Within GGA-PBEsol, InPtSn (Pmmn, #59) is found to have a lattice parameter a of 4.533 Å, a lattice parameter b of 4.541 Å, a unit-cell edge length c of 12.75 Å, a mass density of 10.84 g/cc and a ⟨dNN⟩ of 2.754 Å. CuInSn (I4mm, #107) was studied in r²SCAN, where its lattice parameter a equals 3.152 Å, its unit-cell edge length c equals 12.54 Å, its mass density equals 7.922 g/cc, its ⟨dNN⟩ equals 2.837 Å, its minimum first-shell coordination distance d_min of Cu equals 2.832 Å and its longest Cu–neighbour distance in the first coordination sphere equals 3.152 Å. Within GGA-PBE, FeMnNi6 (P4/mmm, #123) is found to have a lattice parameter a of 3.559 Å, a unit-cell edge length c of 7.115 Å, a mass density of 8.531 g/cc and a ⟨dNN⟩ of 2.500 Å. Experimentally, O3PbTi (Pm-3m) has a = 3.961 Å (cubic perovskite). Experimentally, O3PbTi (P4mm) has a density of 7.9 g/cm³ (single crystal). Within GGA-PBE, cubic O3PbTi (Pm-3m, #221) is found to have a lattice parameter a of 3.966 Å, a mass density of 8.065 g/cc and a ⟨dNN⟩ of 2.147 Å. Ge7Si (P3m1, #156) (-0.5% (0001) biaxial strain) was studied in GGA-PBE, where its lattice parameter a equals 4.023 Å, its unit-cell edge length c equals 13.28 Å, its mass density equals 4.787 g/cc, its ⟨dNN⟩ equals 2.459 Å, its minimum first-shell coordination distance d_min of Ge equals 2.425 Å and its longest Ge–neighbour distance in the first coordination sphere equals 2.513 Å. B2NbTa (Pm, #6) was studied in GGA-PBEsol, where its lattice parameter a equals 3.271 Å, its lattice parameter b equals 3.147 Å, its unit-cell edge length c equals 4.629 Å, its mass density equals 11.01 g/cc and its ⟨dNN⟩ equals 2.135 Å. In the lab, unstrained MgO3Si (enstatite, Pbca) shows a density of 3.2 g/cm³ (approximate value). Within GGA-PBEsol, MgO3Si (C2/m, #12) (+1% (001) biaxial strain) is found to have a lattice parameter a of 10.80 Å, a lattice parameter b of 2.829 Å, a unit-cell edge length c of 6.291 Å, a mass density of 3.596 g/cc, a ⟨dNN⟩ of 1.779 Å and a minimum first-shell coordination distance d_min of Si of 1.627 Å. Experiment gives LuO4V (zircon-type, I41/amd) a density of 6.266 g/cm³ (single crystal, 296 K, X-ray density, single-crystal X-ray diffraction). scheelite LuO4V was studied in GGA-PBEsol, where its lattice parameter a equals 4.963 Å, its unit-cell edge length c equals 10.95 Å, its mass density equals 7.138 g/cc and its ⟨dNN⟩ equals 1.822 Å. CaHfO8Ta2 (P2, #3) was studied in GGA-PBE, where its lattice parameter a equals 4.971 Å, its lattice parameter b equals 5.845 Å, its unit-cell edge length c equals 5.266 Å, its mass density equals 7.696 g/cc, its ⟨dNN⟩ equals 1.986 Å and its interaxial angle β in the conventional cell equals 92.39 deg. Measurements on unstrained MoO3 (Pnma) find a density of 4.696 g/cm³ (299 K). MoO3 (Cmcm) (-2.4% uniaxial strain along [001]) was studied in rev-vdW-DF2, where its lattice parameter a equals 3.777 Å, its lattice parameter b equals 14.78 Å, its unit-cell edge length c equals 3.658 Å, its mass density equals 4.682 g/cc, its ⟨dNN⟩ equals 1.797 Å and its minimum first-shell coordination distance d_min of Mo equals 1.679 Å. HfSe3TeZr (P21/m, #11) was studied in PBE+D3(BJ), where its lattice parameter a equals 9.030 Å, its lattice parameter b equals 3.754 Å, its unit-cell edge length c equals 9.036 Å, its mass density equals 6.885 g/cc, its ⟨dNN⟩ equals 2.697 Å and its interaxial angle β in the conventional cell equals 92.63 deg. SnSi3CGe3 (Pm) (+2% biaxial strain in the (001) plane) was studied in r²SCAN, where its lattice parameter a equals 6.757 Å, its lattice parameter b equals 3.856 Å, its unit-cell edge length c equals 6.685 Å, its mass density equals 4.388 g/cc, its ⟨dNN⟩ equals 2.224 Å and its minimum first-shell coordination distance d_min of Sn equals 2.263 Å. HMoTi (Cm, #8) (-2% uniaxial strain parallel to [001]) was studied in GGA-PBEsol, where its lattice parameter a equals 4.799 Å, its lattice parameter b equals 3.105 Å, its unit-cell edge length c equals 4.468 Å, its mass density equals 7.272 g/cc, its ⟨dNN⟩ equals 1.844 Å and its minimum first-shell coordination distance d_min of Ti equals 1.875 Å. Experiment gives V2Zr (Fd-3m) a = 7.439 Å (C15) and a density of 6.4 g/cm³. C15 V2Zr (Fd-3m, #227) was studied in GGA-PBEsol, where its lattice parameter a equals 7.264 Å, its mass density equals 6.692 g/cc and its ⟨dNN⟩ equals 2.716 Å. Within PBE+D3(BJ), GaS3Sc (P3m1, #156) (under an applied pressure of 1.5 GPa) is found to have a lattice parameter a of 3.663 Å, a unit-cell edge length c of 8.728 Å, a mass density of 3.453 g/cc, a ⟨dNN⟩ of 2.342 Å, a longest S–neighbour distance in the first coordination sphere of 2.475 Å and a volume change of -3.127 %. Within rev-vdW-DF2, MoO6W (Pm, #6) (-2% (001) biaxial strain) is found to have a lattice parameter a of 3.765 Å, a lattice parameter b of 3.665 Å, a unit-cell edge length c of 7.528 Å, a mass density of 6.169 g/cc, a ⟨dNN⟩ of 1.784 Å and a minimum first-shell coordination distance d_min of Mo of 1.677 Å.